Simulation summary

[PBEsol] ZrFe5O3 (P31m), on the lattice of ZrTi5O3: mean distance to the nearest neighbour = 1.966 Å, mean distance from the Fe site to its 3 nearest neighbours = 2.219 Å